Q: What does r2SCAN meta-GGA give for Ca2O6PbZr (001) [#14]?
A: The surface energy γ is 1.2 J/m^2.

Q: What does r2SCAN meta-GGA give for AlFeLi2O4 (221) [#20] (remark: may be polar)?
A: The surface energy γ is 1.4 J/m^2.

Q: What does r2SCAN meta-GGA give for Hf8N (121) [#58]?
A: The surface energy γ is 2.3 J/m^2.

Q: What does r2SCAN meta-GGA give for the (111) surface of Sc4NiPd3 [Im-3m] (no spin)?
A: The surface energy γ is 1.5 J/m^2.

Q: What does r2SCAN meta-GGA give for CaCuI (0001) [#164]?
A: The surface energy γ is 0.0 J/m^2.

Task: estimate the r2SCAN meta-GGA result for Hf12O23 (2-11) [#1].
Answer: surface energy γ 1.1 J/m^2

Task: estimate the r2SCAN+rVV10 result for rock-salt LaO (111).
Answer: surface energy γ 1.4 J/m^2

Q: What does r2SCAN meta-GGA give for the (210) surface of LaPt3 [Pm-3m]?
A: The surface energy γ is 1.2 J/m^2.

Q: What does r2SCAN meta-GGA give for the (212) surface of MgRh2IrSnGe [Pnma]?
A: The surface energy γ is 1.4 J/m^2.

Task: estimate the r2SCAN+D4 result for AgBiI4 (111) [#13] (remark: perhaps lowered by a distortion).
Answer: surface energy γ 0.2 J/m^2

Task: estimate the r2SCAN+D4 result for the (001) surface of (H3O)UO2(HSeO3)(SeO4) [P21/c] (remark: perhaps lowered by a distortion).
Answer: surface energy γ 0.5 J/m^2

Task: estimate the r2SCAN meta-GGA result for CuGaInO4 (001) [#10].
Answer: surface energy γ 0.9 J/m^2